First-principles data

CrTa4S8 (P6_3/mmc) was studied in DFT-HSE06, where its computed band gap equals 0.00 eV. Cs2CmCl8 (C2/m) was studied in r²SCAN+rVV10, where its computed band gap equals 0.00 eV. NiPdCl6 (P-31c) was studied in DFT-HSE06, where its computed band gap equals 2.44 eV. YZn3Sb3 (P6_3/mmc) was studied in DFT-HSE06, where its computed band gap equals 0.26 eV.